Q: What does r2SCAN+rVV10 give for a surface Ir atom (bonded to 9 Ir, and to C of the adsorbate; 1.1 Å below the adsorbate-free surface's top heavy atom) beside the adsorbed product of the step Ru(EtCp)2 → C14H17Ru* + H* (Ru(EtCp)2 dissociates at a C-H bond of an ethyl's CH3) on Ir(111) slab with a p(2×2) array of O adatoms in threefold fcc positions (¼ monolayer) (areal coverage of 0.98 per square nanometer) (remark: the product may have lower forms)?
A: The shortest bond length Ir-Ir is 2.69 Å, the longest bond length Ir-Ir is 2.79 Å and the bond length Ir-C (to the adsorbate) is 2.11 Å.